First-principles data

crystal & symmetry & theory & mean Na Bader volume [Å3] & mean Re Bader volume [Å3] & mean S Bader volume [Å3] \\
\hline
monoclinic Na2Re3S6 (sodium rhenium sulfide) & C2/c & r2SCAN & 10.3 & 13.3 & 26.9 \\